DFT results

The reaction O-H* + Hf(OtBu)4 → O-Hf(OtBu)3* + tBuOH (Hf(OtBu)4 = tetrakis(tert-butoxo)hafnium) on TiN(111) covered by a complete O layer continuing the N sublattice, with H on one third of the O atoms (1.62 nm² cell, gas at 10 Pa) was studied in transition-state theory on optB88-vdW//r2SCAN+rVV10 (remark: r2SCAN+rVV10 missed its lab check on sticking probabilities; a lower, reacted state exists; no saddle was found), where its log10 of the reaction probability per collision (250 °C) equals 0.0.

Within rev-vdW-DF2//r2SCAN+rVV10, the reaction [C4H9S]* + Si2Cl6 → Cl* + [C4H9S]Si(SiCl3)Cl2 at a full inhibitor layer of butanethiol (bound by BuSH → C4H9S* + ½ H2; 6.1 per nm²), less one molecule per cell, on bare tungsten(110) (1.48 nm² cell) (remark: not checked against measurements; from a constrained structure, not a true saddle; the reference layer relaxed to a lower form; the top may be a constrained point on the way into the layer) is found to have a transition-state energy (relative to the separated reactants) of 1.43 eV.

The reaction MoOCl4 → MoOCl3* + Cl* on amorphous SiO2 with 4.1 F per nm² (1.45 nm² cell) was studied in rev-vdW-DF2//r2SCAN+rVV10 (remark: not checked against measurements; one patch of a glass that a learned potential made; the slab has a lower form), where its reaction energy (from the separated reactants to the adsorbed products) equals -0.79 eV.

The reaction [C4H9S]* + Y(MeCp)3 → MeCp* + [C4H9S]Y(MeCp)2 (Y(MeCp)3 = tris(methylcyclopentadienyl)yttrium) at a full inhibitor layer of butanethiol (bound by BuSH + OH* → C4H9S* + H2O; 3.3 per nm²) on amorphous HfO2 with 6.7 OH per nm² (1.19 nm² cell) was studied in HSE06-D3(BJ)//r2SCAN+rVV10 (remark: not checked against measurements; from a constrained structure, not a true saddle; one patch of a glass that a learned potential made), where its transition-state energy (relative to the separated reactants) equals 0.42 eV.

The reaction C4H9S* + H2O → Et2S + OH* at a full inhibitor layer of diethyl sulfide (bound by Et2S → C4H9S* + ½ H2; 2.7 per nm²) on bare copper(111) (1.48 nm² cell, gas at 10 Pa) was studied in transition-state theory on rev-vdW-DF2//r2SCAN+rVV10 (remark: r2SCAN+rVV10 missed its lab check on layers' densities and losses), where its log10 of the net rate per site in s⁻¹, ignoring competing reactions (150 °C) equals -2.0, its log10 of the net rate per site in s⁻¹, ignoring competing reactions (250 °C) equals -1.4, its log10 of the net rate per site in s⁻¹, ignoring competing reactions (350 °C) equals -1.0 and its log10 of the net rate per site in s⁻¹, ignoring competing reactions (450 °C) equals -0.7.

Within RPBE//r2SCAN+rVV10, the reaction MoF6 → MoF5* + F* on bare ruthenium(10-10) (0.92 nm² cell) (remark: r2SCAN+rVV10 missed its lab check on barriers; its electronic state is in doubt; r2SCAN+rVV10's magnetism here may be an artefact) is found to have an activation barrier (from the adsorbed state) of 0.02 eV and a transition-state energy (relative to the separated reactants) of -1.12 eV.

The reaction F* + Hf(NEtMe)4 → NEtMe* + HfF(NEtMe)3 (Hf(NEtMe)4 = tetrakis(ethylmethylamido)hafnium) on a-Al2O3 (F coverage: 7.2 nm⁻²) (2.22 nm² cell) was studied in HSE06-D3(BJ)//r2SCAN+rVV10 (remark: r2SCAN+rVV10 missed its lab check on barriers; a lower path may exist; one patch of a glass that a learned potential made; the saddle may be that of another motion; the slab has a lower form), where its transition-state energy (relative to the separated reactants) equals -0.42 eV.